r²SCAN gives SrGa2 (P6/mmm) a real part of the dielectric constant at a wavelength of 633 nm of -2.6 and an imaginary part of the dielectric function at 633 nm of 15.